Task: estimate the PET-OMat-S (machine-learned potential) result for Mg4Ir4Ga2SiGe (I4mm).
Answer: E_f -0.5 eV/atom

Q: What does PBEsol give for Ir3CuAl4 (I4/mmm) (I4/mmm order with 50% unlike pairs)?
A: The E_f is -0.8 eV/atom.

Task: estimate the PET-OMat-S (machine-learned potential) result for tetragonal Cu2CrSnSe4 (I-42m, tetragonal).
Answer: E_f -0.3 eV/atom

Task: estimate the r2SCAN+D3(BJ) result for trigonal MgHg5SeTe5 (P3m1, trigonal) (remark: doubtful: it includes the strain energy of another functional's geometry).
Answer: E_f -0.4 eV/atom

Q: What does PET-OMat-S (machine-learned potential) give for orthorhombic Cd5Ir6Al (Immm, orthorhombic)?
A: The E_f is 0.1 eV/atom.

Task: estimate the SG4 result for ZnAl4As4S (R3m).
Answer: E_f -0.4 eV/atom

Q: What does AM05 give for trigonal Pb3SnCd2Te6 (P3m1, trigonal)?
A: The E_f is -0.3 eV/atom.

Task: estimate the r2SCAN result for orthorhombic La2AsBi (Imma, orthorhombic).
Answer: E_f -1.5 eV/atom

Task: estimate the MS-PBEl result for CaCoSn (P4/nmm) (remark: doubtful: it includes the strain energy of another functional's geometry).
Answer: E_f -0.3 eV/atom

Task: estimate the r2SCAN result for orthorhombic Pb3SnSeTe2S (Fmm2, orthorhombic).
Answer: E_f -0.5 eV/atom

Task: estimate the r2SCAN+rVV10 result for rhombohedral SnSTe (R-3m, rhombohedral).
Answer: E_f -0.3 eV/atom

Q: What does LDA give for trigonal Sc2GeSe (P3m1, trigonal) (remark: doubtful: it includes the strain energy of another functional's geometry)?
A: The E_f is -1.2 eV/atom.

Q: What does LAK give for ZrW2AlC2 (P63/mmc) (remark: doubtful: it includes the strain energy of another functional's geometry)?
A: The E_f is -0.3 eV/atom.

Task: estimate the r2SCAN result for monoclinic Co3AuNi4 (Cm, monoclinic) (remark: doubtful: it includes the strain energy of another functional's geometry).
Answer: E_f 0.1 eV/atom

Task: estimate the PBEsol result for monoclinic Y4SeTe5 (C2/m, monoclinic).
Answer: E_f -1.4 eV/atom

Task: estimate the HSE06 result for trigonal NaHg2LaP2 (P-3m1, trigonal) (remark: doubtful: it includes the strain energy of another functional's geometry).
Answer: E_f -0.4 eV/atom

Q: What does OFR2 give for rhombohedral molybdenum diboride (remark: doubtful: it includes the strain energy of another functional's geometry)?
A: The E_f is -0.4 eV/atom.
Experiment gives MoB2 (hexagonal, P6/mmm) a formation enthalpy of -96.2 kJ/mol (298 K).

Task: estimate the LDA result for Mn2Pd3Au3 (Pmmm) (remark: doubtful: it includes the strain energy of another functional's geometry).
Answer: E_f -0.1 eV/atom

Task: estimate the RPA@r2SCAN result for tetragonal AsGaO2S (P4mm, tetragonal) (remark: doubtful: it includes the strain energy of another functional's geometry).
Answer: E_f -1.1 eV/atom

Q: What does LDA give for InGa3As2Bi2 (Pmm2) (remark: doubtful: it includes the strain energy of another functional's geometry)?
A: The E_f is -0.1 eV/atom.

Task: estimate the r2SCAN result for cubic SnTiF6 (Fm-3m, cubic).
Answer: E_f -3.2 eV/atom

Task: estimate the MS-PBEl result for monoclinic Cd3Sn2Se2Te3 (C2/m, monoclinic) (remark: doubtful: it includes the strain energy of another functional's geometry).
Answer: E_f -0.3 eV/atom

Task: estimate the SevenNet-l3i5 (machine-learned potential) result for Sc3FeGa3Ge2 (P-62m).
Answer: E_f -0.6 eV/atom

Q: What does MACE-MPA-0 (machine-learned potential) give for Ca2PdAu3Cd2 (P3m1)?
A: The E_f is -0.6 eV/atom.

Q: What does optB88-vdW give for rhombohedral Ba6Ni5O15 (R32, rhombohedral) (remark: doubtful: it includes the strain energy of another functional's geometry)?
A: The E_f is -2.2 eV/atom.

Q: What does HSE06 give for orthorhombic LaEuAg2Cu2Ge4 (C222, orthorhombic) (remark: doubtful: it includes the strain energy of another functional's geometry)?
A: The E_f is -0.4 eV/atom.

Task: estimate the MACE-MPA-0 (machine-learned potential) result for hexagonal VNi7 (P-6m2, hexagonal).
Answer: E_f -0.1 eV/atom

Task: estimate the LAK result for tetragonal In2WO6 (I-42m, tetragonal).
Answer: E_f -2.1 eV/atom

Q: What does PBEsol give for tetragonal TaAu3 (I4/mmm, tetragonal)?
A: The E_f is 0.0 eV/atom.

Task: estimate the rSCAN result for Li2MgSnSe4 (I-4) (remark: doubtful: it includes the strain energy of another functional's geometry).
Answer: E_f -1.1 eV/atom

Q: What does N12 give for hexagonal ZrAgSn (P-62m, hexagonal)?
A: The E_f is -0.3 eV/atom.

Task: estimate the AM05 result for monoclinic Ag5Al2 (C2/c, monoclinic) (remark: doubtful: it includes the strain energy of another functional's geometry).
Answer: E_f -0.1 eV/atom